DFT results

Task: estimate the PET-OMAD-S+D3(BJ) (machine-learned potential) result for a sheet of NbAlN2Br2 (space group Pm, no. 6) (2 layers).
Answer: cleavage energy Ecl 0.57 J/m^2

Task: estimate the PBE+D3(BJ) result for a sheet of ReMoS4 (space group Cm, no. 8) (3 layers).
Answer: cleavage energy Ecl 0.59 J/m^2

Task: estimate the PBE+D3(BJ) result for a sheet of ordered Sb2S1.5Te1.5 (space group Cm, no. 8) (3 layers).
Answer: cleavage energy Ecl 0.41 J/m^2

Task: estimate the rev-vdW-DF2 result for a sheet of CaCl2 (space group R-3m) (3 layers).
Answer: cleavage energy Ecl 0.18 J/m^2